Simulation summary

With DFT (r2SCAN), we obtain for a Ga atom (bonded to 5 O; 3.96 Å from the defect) at an O vacancy with one H 2.9 Å away (charge -1; as H on metal; the missing O was bonded to 4 Ga; the metals nearest to the vacant site are Ga at 1.4 Å, Ga at 1.5 Å, Ga at 2.4 Å, Ga at 3.5 Å and Ga at 3.8 Å) in amorphous In-Ga oxide (In:Ga = 1:5) (remark: such values missed their lab check; a learned potential made the glass; metals trap two of the electrons, and in HSE06 such forms are almost never as stable as charge +1) a ⁷¹Ga quadrupolar coupling constant C_Q of -29.2 MHz and an EFG asymmetry parameter η of 0.18.

With DFT (r2SCAN), we obtain for a Ga atom (bonded to 4 O at 1.81 to 1.86 Å) in amorphous indium gallium zinc oxide with an atomic ratio of In:Ga:Zn = 1:4:1 (pristine structure from quench run 8) (remark: such values missed their lab check; a learned potential made the glass) a ⁷¹Ga quadrupolar coupling constant C_Q of 17.9 MHz and an EFG asymmetry parameter η of 0.86.